DFT results

Crystal  Method  Remark  Hole barrier [eV]
amorphous Al0.7Er0.3O1.5 on 4H-SiC  r2SCAN with hybrid band edges  a learned potential made the glass; 4f levels left out  2.60